crystal, functional, remark, result
4H-SiC channel with an amorphous Zr0.3Ge0.7O2 dielectric, r2SCAN, a learned potential made the glass, insulator density 3.94 g cm⁻³; high-frequency dielectric constant of the insulator 2.97
cubic Ge(110) with a hexagonal LiO(10-10) overlayer, r2SCAN+rVV10, -, ideal work of separation (W_sep) 0.192 J/m^2; shortest interfacial contact distance 2.61 Å; interface dipole -1.31 eV
Fm-3m VN(100) on I41/amd Mo2N(001), r2SCAN+rVV10, -, ideal work of separation (W_sep) 4.27 J/m^2; shortest interfacial contact distance 2.02 Å; work function of VN minus that of Mo2N -0.120 eV
orthorhombic PdSe2(001) on top of tetragonal AlInAs2(001) [zincblende (100)], r2SCAN+rVV10 with HSE06 band edges, -, valence-band edge of PdSe2 above that of AlInAs2 -0.187 eV; conduction-band edge of PdSe2 above that of AlInAs2 -0.915 eV
trigonal SiO2(10-10) with a cubic Cu3VS4(110) overlayer, r2SCAN+rVV10, -, shortest interfacial contact distance 1.81 Å
"hexagonal AlN(10-10) with a hexagonal Ba4Ta2O9(10-12) overlayer, lattice match 3", r2SCAN+rVV10, -, ideal work of separation (W_sep) 1.32 J/m^2; shortest interfacial contact distance 1.77 Å; interface dipole -2.16 eV
D03 Fe3Al(111) with a C15 ScNi2(111) overlayer, r2SCAN+rVV10, -, ideal work of separation (W_sep) 3.80 J/m^2; shortest interfacial contact distance 2.17 Å; work function of ScNi2 minus that of Fe3Al 1.06 eV
Gd/CdSe(000-1) metal-semiconductor junction, r2SCAN with HSE06 band edges, this method failed a lab check: a barrier's change between two contacts on one III–V crystal; this method failed a lab check: a barrier's change between two nitrides or other such compounds on Si or Ge; 4f levels left out, n-type Schottky barrier height -0.137 eV; p-type Schottky barrier height 1.55 eV
C2/m AlNbO4(001) on P63/mmc MoSe2(0001), r2SCAN+rVV10, -, ideal work of separation (W_sep) 0.293 J/m^2; shortest interfacial contact distance 3.12 Å; interface dipole 0.333 eV
"Zn0.25Mg0.75S0.4375Te0.5625/ZnTe0.8125Se0.1875, (001) orientation, at the in-plane lattice constant of ZnTe", HSE06+SOC, -, conduction-band edge of ZnTe0.8125Se0.1875 above that of Zn0.25Mg0.75S0.4375Te0.5625 -0.0324 eV; valence-band edge of Zn0.25Mg0.75S0.4375Te0.5625 above that of ZnTe0.8125Se0.1875 -0.728 eV; calculated Eg(Zn0.25Mg0.75S0.4375Te0.5625) 2.54 eV; calculated Eg(ZnSe0.1875Te0.8125) 1.78 eV
tetragonal Ba2Nb5O9(001) with an orthorhombic Cu2SnTe3(010) overlayer, r2SCAN+rVV10, -, ideal work of separation (W_sep) 0.820 J/m^2; shortest interfacial contact distance 3.04 Å; work function of Cu2SnTe3 minus that of Ba2Nb5O9 2.38 eV
cubic Th3P4(100) with a cubic NaF(100) overlayer, r2SCAN+rVV10, -, ideal work of separation (W_sep) 0.640 J/m^2; shortest interfacial contact distance 2.47 Å; interface dipole -1.33 eV